When Ni_{Zr} in monoclinic zirconia (#14) (charge +1, spin 1/2, about C1 symmetry, nucleus: Zr with 7 O at 2.04 to 2.42 Å, 2.42 Å from the atom with the most spin) is calculated with DD-PBE0 on HSE06 geometries (remark: hardly checked against measurements for such a metal; a lower, rearranged state exists; the isotropic part lacks core polarization), the axial ⁹¹Zr hyperfine coupling b (A∥ = a + 2b) is 0.25 MHz.
When C on O's site next to Sc on Hf's site in HfZrO4 (Pc) (polar orthorhombic phase, Hf and Zr in alternate (001) planes, charge 0, spin 1/2, on the O site with 2 Hf and 1 Zr at a mean 2.11 Å, about C1 symmetry, nucleus: Zr with 6 O at 2.04 to 2.34 Å and 1 C at 2.36 Å, 2.36 Å from the atom with the most spin) is calculated with PBEsol on HSE06 geometries (remark: this charge is never the stable one; the isotropic part lacks core polarization), the axial ⁹¹Zr hyperfine coupling b (A∥ = a + 2b) is -8.82 MHz.